Computed values

| compound | space group | case | functional | remark | result |
|---|---|---|---|---|---|
| CdZn4Te5 | I-4 | (100) surface, 4.9 Å film | WC | - | electron affinity χ 3.30 eV |
| Cu2 Ge1 Te4 Zn1 | I-42m | Mg_Cu, 1 of 8 replaced | LDA | doubtful: it includes the strain energy of another functional's geometry | ΔE_sub -0.88 eV |